Calculated properties

Within r²SCAN ΔSCF on r²SCAN+rVV10 geometries, a surface O atom (bonded to Si, and to Zr of the adsorbate; 0.3 Å below the adsorbate-free surface's top heavy atom) beside the adsorbed product of the step O-Zr(NEtMe)3* + H2O → O-Zr(NEtMe)2(OH)* + HNEtMe (earlier: Zr(NEtMe)4 binds at O-H and loses NEtMe as HNEtMe) on α-cristobalite SiO2(101) with 4.9 single silanols per nm² (coverage 0.61 per nm²) (remark: its lab check passed, but had no case like this; the product may have lower forms) is found to have a BE(O 1s) relative to E_vac of the surface prior to adsorption (single-line experimental calibration) of 536.24 eV, an O 1s binding energy shift relative to the substrate peak of -1.73 eV, an initial-state term of ΔE_B(O 1s) relative to the substrate line of -1.02 eV and a final-state component of the O 1s CLS (referenced to the substrate line) of -0.71 eV.
A surface O atom (bonded to 3 Hf; 3.9 Å below the adsorbate-free surface's top heavy atom) beside intact adsorbed Hf(NMe2)4 on amorphous HfO2 surface at a coverage of 6.7 OH per nm² (coverage 0.84 per nm²) was studied in PBEsol ΔSCF on r²SCAN+rVV10 geometries (remark: its lab check passed, but had no case like this; one small patch, and a learned potential made the glass; at best metastable, as a reacted form is lower; a bond of the surface opens), where its BE(O 1s) relative to E_vac of the surface prior to adsorption (single-line experimental calibration) equals 534.40 eV and its O 1s binding energy shift relative to the substrate peak equals -0.11 eV.
A surface O atom (bonded to 3 Al, and to Si of the adsorbate; 0.1 Å above the adsorbate-free surface's top heavy atom) beside the adsorbed product of the step SiMe3Cl → SiMe3* + Cl* on Al2O3(0001) (α phase, clean surface) (coverage 0.73 per nm²) was studied in HSE06 ΔSCF on r²SCAN+rVV10 geometries (remark: its lab check passed, but had no case like this; the product may have lower forms), where its BE(O 1s) relative to E_vac of the surface prior to adsorption (single-line experimental calibration) equals 536.74 eV and its O 1s binding energy shift relative to the substrate peak equals 1.50 eV.